1. rhombohedral TiAlO₃ [R3c, rhombohedral]: PBE+U computed electronic band gap 0.00 eV
2. Mo2Se2STe, sheet: WC computed electronic band gap 1.39 eV
3. (110)-oriented tetragonal NiCuAl₂ surface [P4/mmm, tetragonal], 4.1 Å film: r2SCAN meta-GGA DOS near EF (about ±0.2 eV) 0.353 states/eV per atom
4. trigonal ZrSc₃InGa [P3m1, trigonal]: GGA-PBE DOS near EF (about ±0.4 eV) 1.091 states/eV per atom, formation energy referenced to the P-6m2 phases of Sc₄InGa and Zr₄InGa 7.542 meV per atom
5. (11-20)-oriented wurtzite BN surface, 12.8 Å film: SCAN electron affinity χ 2.44 eV; vs experiment: BN (cubic, F-43m): electron affinity -0.3 eV
6. LaYO3 [R32], (10-10) surface, 3.5 Å film: WC IP 4.78 eV
7. (11-20)-oriented trigonal ordered Sn₀.₂₅Si₀.₇₅ surface [P3m1, trigonal], 6.0 Å film, hydrogen-capped: GGA-PBEsol surface energy referenced to the bulk and molecular H₂ 0.151 J/m^2
8. (100)-oriented monoclinic AgIn surface [C2/m, monoclinic], 9.6 Å film: GGA-PBEsol (remark: doubtful: the cells may differ in a second way, such as a distortion that only some of them made, so their differences needn't come from the stated change) surface energy σ 0.63 J/m^2
9. monoclinic PtNiGe₂ [P2₁/c, monoclinic]: r2SCAN meta-GGA DOS near EF (about ±0.4 eV) 0.273 states/eV per atom
10. Ga6P5As [P3m1], neutral O interstitial, 36-atom cell: HSE06 hybrid DFT computed maximum gap around the Fermi energy 1.580 eV, computed ε(lowest unoccupied) − ε(highest occupied) 1.580 eV
11. trigonal ordered In₀.₅Ga₀.₂₅Al₀.₂₅N [P3m1, trigonal]: GGA-PBE average volume per atom 13.6 Å³ per atom
12. monoclinic TiNbCu₂ [P2/m, monoclinic]: SevenNet-l3i5 (machine-learned potential) average volume per atom 14.7 Å³ per atom
13. bcc Ta, Mo on a lattice site, 1 in 32: MACE-MPA-0 (machine-learned potential) substitution energy E_sub -0.35 eV
14. rock salt NaCl, substitutional Br on the Cl site, 1 in 16: r2SCAN meta-GGA substitution energy E_sub 0.44 eV
15. (010)-oriented monoclinic ordered Ta₀.₅Nb₀.₅Al₃ surface [C2/m, monoclinic], 5.7 Å film: r2SCAN meta-GGA work function φ 4.42 eV
16. Au5CuSn6 [R-3]: GGA-PBEsol ΔEf -0.18 eV/atom
17. tetragonal BaCuRuAs₂ [I-4m2, tetragonal]: GGA-PBE cell parameter a 4.128 Å, c 12.67 Å
18. monoclinic Ti₂GeO₆ [C2, monoclinic]: GGA-PBEsol ρ_calc 2.856 g/cm3, ⟨dNN⟩ 1.771 Å, length of lattice vector b 5.597 Å, conventional-cell β 92.42 °, mean bond length at the Ti site for 4-fold coordination 1.809 Å
19. orthorhombic K₂PdBr₃Cl [Amm2, orthorhombic]: GGA-PBEsol (remark: doubtful) reciprocal of the direction-averaged inverse hole effective mass 3.157 m₀
20. Fe2PtPd [Pmmm], (110) surface, 6.5 Å film: DFT-LDA (remark: doubtful: it includes the strain energy of another functional's geometry) surface energy σ 2.44 J/m^2
21. Al2AsSb [R3m], (11-20) surface, 6.3 Å film: PBEsol+D3(BJ) (remark: doubtful: it includes the strain energy of another functional's geometry) surface energy σ 0.93 J/m^2
22. Mg4ZnO5 [R-3m], Sb substituting for Zn, 1 in 4: r2SCAN meta-GGA cell parameter a 3.003 Å, c 37.44 Å, ⟨dNN⟩ (dopant site, 6-fold coordination) 2.312 Å, ΔV/V (per-atom volumes) 4.334 %
23. trigonal TiSiC₂ [P3m1, trigonal], substitutional P on the C site (site 8 of 8), 1 in 24: GGA-PBE substitution energy E_sub -0.11 eV
24. WMoS4 [P-6m2], neutral W vacancy, under +3% of biaxial strain in the (0001) plane, 24-atom cell, from the pure elements: PBE+D3(BJ) formation energy E_f 6.25 eV
25. orthorhombic ordered InP₀.₂₅As₀.₇₅ [Amm2, orthorhombic], substitutional Sn on the As site (site 2 of 2), 16.7% Sn: GGA-PBEsol computed ε(lowest unoccupied) − ε(highest occupied) 0.000 eV
26. orthorhombic NaH₂AlCO₅ [Imma, orthorhombic]: HSE06@PBE computed maximum gap around the Fermi energy 7.119 eV, computed ε(lowest unoccupied) − ε(highest occupied) 7.119 eV
27. (110)-oriented Ge-IV surface, 4.9 Å film, hydrogen-capped: GGA-PBE IP 4.87 eV
28. V3Mn [Cmmm]: GGA-PBE DOS near EF (about ±0.2 eV) 0.981 states/eV per atom, average electron speed at the Fermi level 3.675 10⁵ m/s
29. tetragonal ordered ReW₀.₅Mo₀.₅O₆ [P4mm, tetragonal]: r2SCAN meta-GGA (remark: doubtful: it includes the strain energy of another functional's geometry) formation energy referenced to the P4mm phases of W₃MoO₁₂ and Re₃MoO₁₂ 10.10 meV per atom
30. (100)-oriented beta-Ga₂O₃ surface [C2/m, monoclinic], 17.9 Å film: HSE06@PBE IP 8.33 eV
31. CdGeSe2 [R3m], sheet, 1 layer: r2SCAN meta-GGA computed electronic band gap 0.32 eV
32. trigonal Zr₂CN [P-3m1, trigonal]: PET-MAD-S 1.6 (machine-learned potential) average volume per atom 12.5 Å³ per atom